Calculated properties

r2SCAN meta-GGA run on Na5GaPb2 (P21/m) finished: Pb 6p orbital occupancy per atom = 3.5, occupied Pb 6p band center relative to the valence band maximum = -1.34 eV